First-principles data

When Hf2NbGa in #63 (on the lattice of Hf2NbAl) is calculated with LDA, the calculated band gap is 0.00 eV. When SnSeTe in #11 is calculated with HSE03, the calculated band gap is 0.00 eV. When NaO2Cl in #15 is calculated with DSH, the calculated band gap is 6.96 eV. When Sn4SSe6Te in P3m1 (+4.5% uniaxial strain along [11-20]) is calculated with HSE06+D3(BJ), the calculated band gap is 0.00 eV. When C14H16N2S6 in P-1 (at 4 GPa) is calculated with HSEsol, the calculated band gap is 1.49 eV. We ran PBEsol+DMFT on Zr3Ru2Pt in #123 (+1% biaxial strain in the (001) plane) and found that its calculated band gap is 0.00 eV. When Sc5Co in #12 (-1% biaxial strain in the (001) plane) is calculated with vdW-DF, the calculated band gap is 0.00 eV. We ran r2SCAN on Pt2Al3 in #164 (+2.25% shear strain between [0001] and [1-100]) and found that its calculated band gap is 0.00 eV. We ran MS-B86bl on HfNb3O8 in #166 and found that its calculated band gap is 0.00 eV. We ran AM05 on CoPdAu2In in #156 and found that its calculated band gap is 0.00 eV. We ran HISS on NbP2 in C2/m (-1% biaxial strain in the (010) plane) and found that its calculated band gap is 0.00 eV. We ran rVV10 on Ti2Nb3Ni5 in #123 and found that its calculated band gap is 0.00 eV. When Zr4C2TeSe in P-6m2 is calculated with HSE06, the calculated band gap is 0.00 eV. We ran HISS on CoPt3 in I4/mmm and found that its calculated band gap is 0.00 eV. We ran r2SCAN on Ti3CoNi2Si3 in P3m1 and found that its calculated band gap is 0.00 eV. We ran LAK on ordered WSi1.5Ge0.5 in #38 (+2.4% uniaxial strain along [100], other dimensions held) and found that its calculated band gap is 0.00 eV. When Hf3Se4Te2 in C2/m is calculated with LDA, the calculated band gap is 0.00 eV. We ran HSEsol on Ti2Ni12Si7 in P-3 and found that its calculated band gap is 0.00 eV. Experimentally, CdS (greenockite, P63mc) has a band gap of 2.4 eV. When rock-salt CdS is calculated with TPSS, the calculated band gap is 0.51 eV. We ran PBEsol on Mn3NP in Cmcm (spins alternating (100) planes) and found that its calculated band gap is 0.00 eV. When Ba4Pd in #221 is calculated with HSE06, the calculated band gap is 0.00 eV. When Al2SnI6 in #146 (on the lattice of Ga2SnI6) is calculated with SCAN+rVV10, the calculated band gap is 2.18 eV. We ran HSE06+D3(BJ) on C26H26S2 in #2 (at 1 GPa) and found that its calculated band gap is 3.06 eV. We ran r2SCAN on PbBiAsSe5 in #2 and found that its calculated band gap is 1.04 eV. We ran HSEsol on Cd2SnZnO4 in #44 and found that its calculated band gap is 0.77 eV. When Al7P4Sb3 in #146 (-1% biaxial strain in the (11-20) plane) is calculated with TPSSh, the calculated band gap is 1.72 eV. When InAl3BP5 in #8 is calculated with HSE06, the calculated band gap is 1.72 eV. When MnRhNiIn in #47 is calculated with MS-B86bl, the calculated band gap is 0.00 eV. We ran HSE06 on GaVSe4 in P-1 and found that its calculated band gap is 0.00 eV. When ordered HgS0.6Se0.2Te0.2 in #160 is calculated with HSE06, the calculated band gap is 0.00 eV. When La2YScO6 in #187 (-2% uniaxial strain along [0001]) is calculated with B3PW91, the calculated band gap is 3.41 eV. We ran r2SCAN+SOC on ordered La4PTe2Se0.5S0.5 in #12 and found that its calculated band gap is 0.00 eV.